DFT results

compound & space group & theory & energy of formation [eV per atom] \\
\hline
Sr₂SbBr & R3̄m & r2SCAN+rVV10 & -1.7 \\